Calculated properties

| compound | symmetry | system | method | result |
|---|---|---|---|---|
| Mn2STe | R3m | - | PET-OMat-S (machine-learned potential) | elastic tensor component C44 3.50 GPa; Poisson's ratio (Voigt–Reuss–Hill average) 0.387; polycrystalline longitudinal sound velocity 2.877 km s⁻¹; v_t (polycrystal) 1.235 km s⁻¹; θ_D from the mean sound velocity 139.6 K |
| CuO2Sn | P4mm | nanosheet, 3 layers | PBE+D3 | energy of cleavage 0.50 J/m^2 |